Calculated properties

* zircon-type ZrSiO₄, Mgᵢ center: DD-RSH-CAM (remark: the carriers may be the host's own; a lower state may be missing; this method missed its lab check on levels) emission linewidth at 300 K for hole capture by the +1 charge state 0.75 eV
* cubic La2O3 (Ia-3), interstitial Ti: DD-RSH-CAM (remark: a lower state may be missing; this method missed its lab check on levels) emission linewidth at 300 K for hole capture by the +3 charge state 0.80 eV
* rutile MgF₂, Be_{Mg} center: DD-RSH-CAM PL FWHM (300 K, electron capture, initial charge +1) 0.97 eV
* ordered Sc₀.₁₂₅Al₀.₈₇₅N (Cm, monoclinic), Nb_{Sc} center, ordered phase of the alloy: hybrid DFT (HSE06) emission linewidth at 300 K for hole capture by the +1 charge state 0.65 eV
* MgZn7Se8 (F-43m), Ge on Se's site, an ordered alloy, on the 16e site with 4 Zn neighbours at a mean 2.47 Å: DD-RSH-CAM emission linewidth at 300 K for hole capture by the -1 charge state 0.37 eV
* ordered In₀.₂₅Al₀.₇₅P (P-43m, cubic), Ge_{In} center, ordered phase of the alloy: DD-RSH-CAM (remark: this method missed its lab check on levels) emission linewidth at 300 K for hole capture by the 0 charge state 0.23 eV
* rhombohedral LaAlO₃ (R-3c, rhombohedral), Ruᵢ center: hybrid DFT (HSE06) (remark: a lower state may be missing; this method missed its lab check on levels) emission linewidth at 300 K for hole capture by the 0 charge state 0.65 eV
* ordered GeSe₀.₇₅S₀.₂₅ (P-1, triclinic), Co_{Ge} center, ordered alloy, 2i site coordinated by 1 S and 2 Se, mean distance 2.53 Å: hybrid DFT (HSE06) (remark: this method missed its lab check on levels) emission linewidth at 300 K for hole capture by the -1 charge state 0.31 eV
* ordered Mg₀.₇₅Cd₀.₂₅Te (P-43m, cubic), Zr_{Mg} center, ordered phase of the alloy: DD-RSH-CAM PL FWHM (300 K, electron capture, initial charge +2) 0.29 eV
* ordered AlSb₀.₁₂₅As₀.₈₇₅ (F-43m, cubic), Cr_{Al} center, ordered alloy, 16e site, 3 As + 1 Sb neighbours at a mean 2.49 Å: DD-RSH-CAM (remark: may be too deep; this method missed its lab check on levels) PL FWHM (300 K, electron capture, initial charge 0) 0.22 eV
* ordered AlSb₀.₇₅As₀.₂₅ (P-43m, cubic), Ruᵢ center, ordered phase of the alloy: DD-RSH-CAM (remark: a lower state may be missing; this method missed its lab check on levels) PL FWHM (300 K, electron capture, initial charge +1) 0.21 eV
* ordered Mg₀.₂₅Zn₀.₇₅Se (P-43m, cubic), Ru_{Mg} center, ordered phase of the alloy: hybrid DFT (HSE06) emission linewidth at 300 K for hole capture by the -1 charge state 0.25 eV
* cubic Sc₂O₃ (Ia-3, cubic), Coᵢ center: hybrid DFT (HSE06) (remark: a lower state may be missing; this method missed its lab check on levels) PL FWHM (300 K, electron capture, initial charge +2) 0.65 eV
* rhombohedral BaTiO₃, W_{Ti} center: DD-RSH-CAM emission linewidth at 300 K for hole capture by the +1 charge state 0.79 eV
* luzonite Ga3AlAs4 (P-43m), Cu on Ga's site, an ordered alloy: DD-RSH-CAM (remark: may be too deep; this method missed its lab check on levels) PL FWHM (300 K, electron capture, initial charge -1) 0.22 eV
* ordered Mg₀.₅Zn₀.₅Se (P-4m2, tetragonal), vanadium atom occupying a magnesium lattice site, ordered phase of the alloy: hybrid DFT (HSE06) (remark: this method missed its lab check on levels) emission linewidth at 300 K for hole capture by the 0 charge state 0.37 eV
* rutile SnO2 (P42/mnm), Pt on Sn's site: hybrid DFT (HSE06) PL FWHM (300 K, electron capture, initial charge +1) 0.60 eV
* Al₇BN₈ (Cm, monoclinic), K_{B} center, ordered phase of the alloy: DD-RSH-CAM (remark: not converged with the cell's size) PL FWHM (300 K, electron capture, initial charge -1) 0.69 eV
* zircon-type HfSiO₄, Ir_{Si} center: DD-RSH-CAM emission linewidth at 300 K for hole capture by the -1 charge state 0.68 eV
* zinc-blende CdTe (F-43m), As on Te's site: DD-RSH-CAM (remark: not converged with the cell's size; a lower state may be missing; this method missed its lab check on levels) PL FWHM (300 K, electron capture, initial charge 0) 0.25 eV
* MgAl₂O₄ spinel, Bi_{Mg} center: hybrid DFT (HSE06) PL FWHM (300 K, electron capture, initial charge +2) 0.76 eV
* tetragonal PbTiO3 (P4mm), Br on O's site, on the 1b site with 1 Ti neighbours at a mean 1.76 Å: DD-RSH-CAM (remark: this method missed its lab check on levels) emission linewidth at 300 K for hole capture by the 0 charge state 0.70 eV
* zinc-blende CdS (F-43m), Re on Cd's site: DD-RSH-CAM PL FWHM (300 K, electron capture, initial charge +2) 0.34 eV
* wurtzite AlN (P6₃mc, hexagonal), B_{Al} center: hybrid DFT (HSE06) PL FWHM (300 K, electron capture, initial charge +1) 0.76 eV